Simulation summary

formula, space group, method, interband ε_2 at 0.5 eV, interband ε_2 at 0.75 eV, interband ε_2 at 1 eV, interband ε_2 at 1.25 eV, interband ε_2 at 1.5 eV, interband ε_2 at 2 eV
Ti2PtGa, P4/mmm, r²SCAN, 81, 48, 33, 27, 22, 17